DFT results

Formula & Space group & Method & Result \\
\hline
NaAlS2 & R3m & PET-MAD-S 1.6 (machine-learned potential) & bulk modulus B 62 GPa \\
gamma-MoC & P-6m2 & DFT-PBEsol & density of states within about 0.4 eV of the Fermi energy 0.229 states/eV per atom; modulus of rigidity (Hill average) 259.0 GPa; aggregate Young's modulus Y (VRH) 630.9 GPa; elastic stiffness c11 658.7 GPa; elastic stiffness c12 222.9 GPa; elastic stiffness c13 177.5 GPa \\